Task: estimate the DFT-r2SCAN result for AgIn2Ga9 (P4/mmm).
Answer: product of resistivity and electron mean free path along the least favourable axis 11.6 ×10⁻¹⁶ Ω m²